At the PBEsol on HSE06 bands + spin-orbit coupling level, LiC (space group Immm) (-0.8% biaxial strain in the (001) plane) shows an electron mobility at 300 K (mean over directions) of 93.72 cm²/(V s), an electron mobility at 300 K (in the strained plane, on average) of 85.84 cm²/(V s) and an electron mobility at 300 K (normal to the strained plane) of 109.5 cm²/(V s).

According to PBEsol on HSE06 bands + spin-orbit coupling, BeZnSe2 (space group R3m) (+1% biaxial strain in the (0001) plane) has an electron mobility at 300 K (mean over directions) of 166.1 cm²/(V s), an electron mobility at 300 K (in the strained plane, on average) of 158.3 cm²/(V s), an electron mobility at 300 K (normal to the strained plane) of 181.9 cm²/(V s), a hole mobility at 300 K (mean over directions) of 123.3 cm²/(V s), a hole mobility at 300 K (in the strained plane, on average) of 156.6 cm²/(V s) and a hole mobility at 300 K (normal to the strained plane) of 56.75 cm²/(V s).

According to PBEsol on HSE06 bands + spin-orbit coupling, ordered Mg0.5Zn0.5O (space group P3m1, no. 156) (-0.75% biaxial strain in the (0001) plane) has an electron mobility at 300 K (mean over directions) of 184.0 cm²/(V s), an electron mobility at 300 K (in the strained plane, on average) of 203.2 cm²/(V s) and an electron mobility at 300 K (normal to the strained plane) of 145.6 cm²/(V s).

At the PBEsol on HSE06 bands + spin-orbit coupling level, antifluorite Li2Se (+1% biaxial strain in the (001) plane) shows an electron mobility at 300 K (mean over directions) of 112.2 cm²/(V s), an electron mobility at 300 K (in the strained plane, on average) of 124.9 cm²/(V s), an electron mobility at 300 K (normal to the strained plane) of 86.84 cm²/(V s), a hole mobility at 300 K (mean over directions) of 26.27 cm²/(V s), a hole mobility at 300 K (in the strained plane, on average) of 25.36 cm²/(V s) and a hole mobility at 300 K (normal to the strained plane) of 28.10 cm²/(V s).

According to PBEsol on HSE06 bands + spin-orbit coupling, ordered Al0.5Ga0.5P (space group P-4m2, no. 115) has an electron mobility at 300 K (mean over directions) of 233.0 cm²/(V s), an electron mobility at 300 K (along c) of 330.6 cm²/(V s), a hole mobility at 300 K (mean over directions) of 133.0 cm²/(V s) and a hole mobility at 300 K (in the basal plane) of 135.2 cm²/(V s).

According to PBEsol on HSE06 bands + spin-orbit coupling, half-Heusler HfPtGe (space group F-43m) (-1% biaxial strain in the (110) plane) has an electron mobility at 300 K (mean over directions) of 68.32 cm²/(V s), an electron mobility at 300 K (in the strained plane, on average) of 62.35 cm²/(V s), an electron mobility at 300 K (normal to the strained plane) of 80.26 cm²/(V s), a hole mobility at 300 K (mean over directions) of 296.1 cm²/(V s), a hole mobility at 300 K (in the strained plane, on average) of 364.0 cm²/(V s) and a hole mobility at 300 K (normal to the strained plane) of 160.3 cm²/(V s).

According to PBEsol on HSE06 bands + spin-orbit coupling, cubic BAs (space group F-43m, no. 216) (-1.2% biaxial strain in the (001) plane) has an electron mobility at 300 K (mean over directions) of 1619 cm²/(V s), an electron mobility at 300 K (in the strained plane, on average) of 1297 cm²/(V s), an electron mobility at 300 K (normal to the strained plane) of 2264 cm²/(V s), a hole mobility at 300 K (mean over directions) of 4431 cm²/(V s), a hole mobility at 300 K (in the strained plane, on average) of 4320 cm²/(V s) and a hole mobility at 300 K (normal to the strained plane) of 4654 cm²/(V s).

According to PBEsol on HSE06 bands + spin-orbit coupling, GaAl2N3 (space group I4/mmm, no. 139) (-0.75% biaxial strain in the (100) plane) has an electron mobility at 300 K (mean over directions) of 332.4 cm²/(V s), an electron mobility at 300 K (in the strained plane, on average) of 318.8 cm²/(V s), an electron mobility at 300 K (normal to the strained plane) of 359.7 cm²/(V s), a hole mobility at 300 K (mean over directions) of 145.6 cm²/(V s), a hole mobility at 300 K (in the strained plane, on average) of 152.7 cm²/(V s) and a hole mobility at 300 K (normal to the strained plane) of 131.4 cm²/(V s).